[HSE] rutile SnO2 (space group P42/mnm), N on O's site next to N on O's site, charge 0, spin 1, about C2h symmetry, nucleus: Sn with 6 O at 2.04 to 2.07 Å, 4.71 Å from the atom with the most spin, mean of 2 alike (remark: the isotropic part lacks core polarization): principal ¹¹⁹Sn hyperfine value (smallest in size) = 11.3 MHz, principal ¹¹⁹Sn hyperfine value (middle in size) = 11.3 MHz, principal ¹¹⁹Sn hyperfine value (largest in size) = 12.2 MHz